Simulation summary

We ran r2SCAN+rVV10 with independent particles and HSE06's gap, at long wavelengths on PtSrS in Pnma (gap: HSE06, wavelength: 589, thickness: 500) and found that its zero-frequency IPA refractive index n(0) is 3.20 and its static birefringence Δn (IPA) is 0.643.
We ran r2SCAN with independent particles and G0W0's gap, at long wavelengths on ScSBr in Pmmn (gap: G0W0, wavelength: 589, thickness: 500) and found that its zero-frequency IPA refractive index n(0) is 2.12 and its static birefringence Δn (IPA) is 0.126.